DFT results

[DFT (PBEsol)] Au2Al (Pnma), (001) surface, 17.7 Å film: density of states within about 0.2 eV of the Fermi level = 0.292 states/eV per atom
[vdW-DF-cx] Ag₂Cu₃ (P4/nmm), (101)-oriented surface, 11.3 Å slab: density of states within about 0.2 eV of the Fermi level = 0.270 states/eV per atom